Q: What does r²SCAN give for Pt2RhGa [P4/mmm]?
A: The real part of the relative permittivity at 633 nm is 4.1 and the imaginary part of the dielectric constant at a wavelength of 633 nm is 25.

Q: What does r²SCAN give for YO [R3̄m, rhombohedral]?
A: The real part of the relative permittivity at 633 nm is 1.7 and the imaginary part of the dielectric constant at a wavelength of 633 nm is 10.

Task: estimate the r²SCAN result for La₄Ge₃ [I4̄3d, cubic].
Answer: real part of the relative permittivity at 633 nm 6.8 and imaginary part of the dielectric constant at a wavelength of 633 nm 14

Task: estimate the r²SCAN result for PuRh₃ [Pm3̄m, cubic].
Answer: real part of the relative permittivity at 633 nm -6.1 and imaginary part of the dielectric constant at a wavelength of 633 nm 31

Q: What does r²SCAN give for Nb3IrN [Cmcm]?
A: The real part of the relative permittivity at 633 nm is -0.13 and the imaginary part of the dielectric constant at a wavelength of 633 nm is 28.

Q: What does r²SCAN give for Ba2Pd4CuGa3 [P-4m2]?
A: The real part of the relative permittivity at 633 nm is -6.9 and the imaginary part of the dielectric constant at a wavelength of 633 nm is 14.

Task: estimate the r²SCAN result for La₄Pd₁₂Cu [Im3̄m, cubic].
Answer: real part of the relative permittivity at 633 nm 13 and imaginary part of the dielectric constant at a wavelength of 633 nm 16

Q: What does r2SCAN+rVV10 give for Zr3Te4S2 [P3m1]?
A: The real part of the relative permittivity at 633 nm is -0.94 and the imaginary part of the dielectric constant at a wavelength of 633 nm is 12.

Task: estimate the r²SCAN result for Pd₆BiSb [P4/mmm, tetragonal].
Answer: real part of the relative permittivity at 633 nm -8.1 and imaginary part of the dielectric constant at a wavelength of 633 nm 35

Task: estimate the r²SCAN result for PdAg₃ [Pmmn, orthorhombic].
Answer: real part of the relative permittivity at 633 nm -6.1 and imaginary part of the dielectric constant at a wavelength of 633 nm 9.4

Q: What does r²SCAN give for CaCu2Al9 [I41/amd]?
A: The real part of the relative permittivity at 633 nm is -28 and the imaginary part of the dielectric constant at a wavelength of 633 nm is 27.

Q: What does r²SCAN give for ordered Sc₂AsTe₀.₅Se₀.₅ [P2/m, monoclinic]?
A: The real part of the relative permittivity at 633 nm is 6.4 and the imaginary part of the dielectric constant at a wavelength of 633 nm is 6.7.

Task: estimate the r²SCAN result for ordered ScIn₀.₂Ga₀.₈ [P4/mmm, tetragonal].
Answer: real part of the relative permittivity at 633 nm -1.2 and imaginary part of the dielectric constant at a wavelength of 633 nm 25

Q: What does r²SCAN give for Zr₅ZnAl₄ [P4/mmm, tetragonal]?
A: The real part of the relative permittivity at 633 nm is 0.40 and the imaginary part of the dielectric constant at a wavelength of 633 nm is 17.

Q: What does r2SCAN+rVV10 give for Sr2Bi [I4/mmm]?
A: The real part of the relative permittivity at 633 nm is 11 and the imaginary part of the dielectric constant at a wavelength of 633 nm is 4.8.

Task: estimate the r²SCAN result for TaFeIrPt [Pmmm].
Answer: real part of the relative permittivity at 633 nm 21 and imaginary part of the dielectric constant at a wavelength of 633 nm 34

Task: estimate the r²SCAN result for ScFePd₆ [P4/mmm, tetragonal].
Answer: real part of the relative permittivity at 633 nm 5.8 and imaginary part of the dielectric constant at a wavelength of 633 nm 21

Q: What does r²SCAN give for WRhPt [Imm2, orthorhombic]?
A: The real part of the relative permittivity at 633 nm is 12 and the imaginary part of the dielectric constant at a wavelength of 633 nm is 34.

Task: estimate the r²SCAN result for Nb10Ga6N [P-31m].
Answer: real part of the relative permittivity at 633 nm 0.84 and imaginary part of the dielectric constant at a wavelength of 633 nm 28

Task: estimate the r²SCAN result for Y5SeS5 [C2/m].
Answer: real part of the relative permittivity at 633 nm -1.3 and imaginary part of the dielectric constant at a wavelength of 633 nm 1.3

Q: What does r²SCAN give for Zr₄Ir [I4/m, tetragonal]?
A: The real part of the relative permittivity at 633 nm is -4.5 and the imaginary part of the dielectric constant at a wavelength of 633 nm is 23.

Task: estimate the r²SCAN result for ordered Hf₀.₂₅Zr₀.₇₅Fe [P4/mmm, tetragonal].
Answer: real part of the relative permittivity at 633 nm 3.6 and imaginary part of the dielectric constant at a wavelength of 633 nm 24

Q: What does r²SCAN give for MoIrP [Pnma, orthorhombic]?
A: The real part of the relative permittivity at 633 nm is 12 and the imaginary part of the dielectric constant at a wavelength of 633 nm is 30.

Task: estimate the r2SCAN+rVV10 result for stannite Cu₂HgSnTe₄.
Answer: real part of the relative permittivity at 633 nm 9.1 and imaginary part of the dielectric constant at a wavelength of 633 nm 8.2